| Formula | Symmetry | Case | Theory | Remark | Result |
|---|---|---|---|---|---|
| surface dissociation step HfH(NH)Cl* + * → Hf(NH)Cl* + H* on Hf/N-terminated HfN(100) | - | - | rev-vdW-DF2 | this method missed its lab check | forward activation barrier from the adsorbed reactant 0.92 eV |
| bare Co(0001) slab | - | surface Co atom (bonded to H and 9 Co; level with the adsorbate-free surface's top heavy atom; one of 4 alike) beside reacted H2Se (split into Se (on Co) and 2 × H (on Co)), areal coverage of 1.19 per square nanometer | r2SCAN ΔSCF on r2SCAN+rVV10 geometries | its lab check passed, but had no case like this; other products may be lower; about the mean of a spin-split line | Co 2p3/2 CLS relative to the substrate component -0.03 eV; Co 2p3/2 CLS in the initial-state approximation, relative to the substrate peak -0.06 eV; final-state (screening) contribution to the Co 2p3/2 binding energy shift from the substrate line 0.03 eV |
| additional O atom in a-Ti35Si22N43 | - | cell average, θ = 1/2 at the most stable site, in equilibrium with ideal-gas triplet O2 | RPBE on rescaled r2SCAN geometries | not checked against measurements; a most stable site has a host atom moved to another place, and a lower one may have been missed; a site's energy may be too low, if the glass itself settled; a cell of the glass isn't fully settled; a learned potential made the glass | log10 of the gas pressure in bar at 25 °C -118.0; log10 of the gas pressure in bar at 100 °C -92.4; log10 of the gas pressure in bar at 400 °C -47.0 |
| 4H-SiC | P63mc | S on C's site next to interstitial F, 4H polytype, charge 0, spin 1/2, on the hexagonal site of C, about Cs symmetry, nucleus: Si with 4 C at 1.87 to 1.89 Å, 3.12 Å from the atom with the most spin, mean of 2 alike | PBEsol on HSE06 geometries | probably depends on the cell's size; a mean over unlike nuclei or directions | integrated spin magnetization in the atom's Voronoi volume 0.016 electrons |
| product complex for the gas-phase ligand-exchange reaction RhCl3 + Ga(CH3)3 → Rh(CH3)Cl2 + Ga(CH3)2Cl | - | calculated as a singlet | ωB97M-V//ωB97X-D3(BJ) | not checked against measurements; a ground state's spin is unsure | H(298 K) − ΣH(free reactants, 298 K) -304.6 kJ/mol |
| bare, unpassivated (10-10) GaN | - | Cl atom (bonded to Si, and to Ga of the surface; Cl-Si 2.13 Å, Cl-surface Ga 2.53 Å; one of 2 alike) of intact adsorbed Si2Cl6, areal coverage of 1.01 per square nanometer | HSE06 ΔSCF on r2SCAN+rVV10 geometries | not checked against measurements; partly dissociated, with a bond stretched by over 18%; at best metastable, as a reacted form is lower | Cl 2p3/2 core-level shift (CLS) from the line of Cl bound to Si in gas-phase Si2Cl6 -1.12 eV |
| amorphous In-Ga oxide (In:Ga = 2:1) | - | O atom (neighbours Ga at 1.97 Å (which has 6 O), In at 2.06 Å (5 O), In at 2.22 Å (6 O), Ga at 2.30 Å (5 O); 2.05 Å from the defect) at an O vacancy (charge +2; the missing O was bonded to 2 In and 1 Ga; nearest metals In at 2.2 Å, In at 2.2 Å, Ga at 2.9 Å, In at 3.1 Å and Ga at 3.2 Å) | LAK with a full core hole on r2SCAN geometries | such values missed their lab check; a learned potential made the glass | ΔE_onset (O K-edge XAS, relative to the same atom without the defect) -1.02 eV; O K-edge XAS spectral centroid relative to that of the same atom in the absence of the defect -0.51 eV |
| interstitial Y in amorphous HfO2 | - | defect charge +3, energetically preferred site of each cell, arithmetic mean over cells | r2SCAN | this method missed its lab check; a learned potential made the glass | distance between Y and the closest atom 2.20 Å |
| amorphous oxide of Ga and Zn in the atomic ratio 2:1 | - | Zn atom (neighbours O at 1.91, 1.93, 1.99 and 2.05 Å; nearest metal Zn at 2.97 Å; 2.57 Å from the defect) at interstitial H (charge +1; as a hydroxyl; nearest metals Ga at 2.4 Å, Ga at 2.6 Å, Zn at 2.6 Å, Ga at 2.6 Å and Zn at 3.2 Å) | r2SCAN | not checked against measurements; a learned potential made the glass; without the cell's charged background, about 0.2 eV higher per unit of positive charge; with the core hole its sign may differ | initial-state Zn 1s core-level shift (CLS) from the mean Zn binding energy in the defect-free film -0.23 eV; Zn 1s binding energy shift in the initial-state approximation, relative to the same atom without the defect 0.64 eV |
| monoclinic HfO2 | P21/c | Nb on Hf's site next to interstitial N, charge +1, spin 1/2, about C1 symmetry, nucleus: N with 1 O at 1.33 Å, 1 Nb at 2.09 Å and 2 Hf at 2.21 to 2.46 Å, part of the defect and with the most spin | r2SCAN on HSE06 geometries | this charge is never the stable one; in a test radical the isotropic part was over 25% off the all-electron value | isotropic ¹⁴N hfcc 31.6 MHz; ¹⁴N anisotropic hyperfine constant b (A∥ = a + 2b) 29.1 MHz |
| a single Co adatom on Fe(100) | - | - | RPBE | the same calculation in r2SCAN+rVV10 missed its lab check on metal adatoms | E_ads (vs. isolated atom, negative = bound) -4.158 eV |
| C | Fd-3m | interstitial Cu at the intrinsic stacking fault on (111), charge +1, relative to its lowest site in the bulk | PBEsol on rescaled r2SCAN geometries (VASP) | not checked against measurements | segregation energy at a site with 6 carbon neighbours, 1.1 Å from the fault centre -1.199 eV |
| AlTi | #123 | L10 phase, relaxed tension in the [100] direction | PBEsol | the same calculation in r2SCAN missed its lab check; in r2SCAN an instability sets in before the peak | ideal tensile strength σ_ideal at the first Cauchy stress maximum 18.0 GPa |
| amorphous oxide of Ga and Zn in the atomic ratio 1:1 | - | O atom (bonded to 1 Ga and 2 Zn; 3.90 Å from the defect) at interstitial H (charge +1; as a hydroxyl; nearest metals Zn at 2.3 Å, Zn at 2.4 Å, Zn at 2.4 Å, Zn at 2.6 Å and Ga at 3.6 Å) | LAK on r2SCAN geometries | such values missed their lab check; a learned potential made the glass | nuclear quadrupole coupling constant C_Q of ¹⁷O 4.40 MHz |
| adsorbate-free Rh(111) surface | - | ordered monolayer of the phosphonic acid C18H39O3P (R-PO(OH)2 → RPO3* + H2, R = octadecyl) | optB88-vdW on rev-vdW-DF2 geometries | not checked against measurements; a small difference, which magnifies errors | differential reaction energy per molecule from 3.22 to 4.02 molecules/nm² (negative = favorable) -3.3 eV; differential reaction energy per molecule from 4.02 to 4.60 molecules/nm² (negative = favorable) -2.6 eV |
| clean TiO2-terminated (001) surface of tetragonal SrTiO3 | - | etch step *TiF3 + HF(g) → *TiF3-F + H (on 1 O), where F is shared with Ti, Sr and Sr (HF splitting its H-F bond; once the site has reacted with 3 HF), 1.21 nm² surface cell | rev-vdW-DF2//r2SCAN+rVV10 | not checked against measurements; other bonds change too; the product isn't quite the equation's | reaction energy relative to the separated reactants -1.43 eV |